Computed values

| Formula | Space group | System | Functional | Result |
|---|---|---|---|---|
| In4KRb3Sb4H4 | R3m, rhombohedral | - | PET-OMat-S (machine-learned potential) | atomic volume 31.3 A^3/atom |
| SiC | P3m1 | Ir substituting for Si (site 5 of 5), 1 in 20 | r2SCAN meta-GGA | lattice parameter along the a axis 3.093 Å; c lattice constant 12.66 Å; mean distance between the dopant and its 4 nearest neighbours 2.009 Å; volume change per atom 1.567 % |